Computed values

* BeZn₄S₅ (space group I4̄m2, No. 119), cell parameters taken from BeZn₄Se₅: HSE06 calculated lowest direct band-gap energy E_dir 3.010 eV